Computed values

- silicon [Fd$\bar{3}$m, cubic], lattice Si atom given an initial recoil energy, E$_{PKA}$ = 24.8 eV, one run, T = 0 K, 144 atoms, CN = 4 (Si), initial velocity along [-1 0.03 0.54], 40° off the PKA→bonded neighbor vector, impact parameter b = 1.1 Å to Si 3.7 Å ahead: r2SCAN molecular dynamics (remark: from the last frame, without relaxing) number of Si lattice sites left unoccupied 0.00, residual misplaced atom count (interstitial, shifted or anti-site) 2, N$_{repl}$ (same-species replacements) 0.00, final distance of the primary recoil atom from its original lattice site 1.3 Å